First-principles data

r²SCAN predicts that IrSc3 [Pnma] has an interband part of Im ε(ω) at a photon energy of 0.5 eV of 62, an interband part of Im ε(ω) at a photon energy of 0.75 eV of 41, an interband part of Im ε(ω) at a photon energy of 1 eV of 31, an interband part of Im ε(ω) at a photon energy of 1.25 eV of 22, an interband part of Im ε(ω) at a photon energy of 1.5 eV of 21 and an interband part of Im ε(ω) at a photon energy of 2 eV of 18.

r²SCAN predicts that ZrTh2Ca3P6 [C2/m] has a Th 6d electron count per atom (filled states) of 2.5, a Th 5f electron count per atom (filled states) of 0.6, a barycentre of the filled part of the Th 5f band referenced to the valence band edge Ev of -1.20 eV, a Zr 4d electron count per atom (filled states) of 2.7, a P 3p electron count per atom (filled states) of 4.2 and a barycentre of the filled part of the P 3p band referenced to the valence band edge Ev of -1.77 eV.

r²SCAN gives Gd2Ge2O7 [Fd-3m] a heat of formation of -2.77 eV/atom.

r²SCAN gives Ru2LaB6 [Immm] a modulus of the ruthenium nuclear quadrupole coupling e²Qq/h of 43.2 MHz and a highest nuclear quadrupole resonance frequency of ruthenium of 11.6 MHz.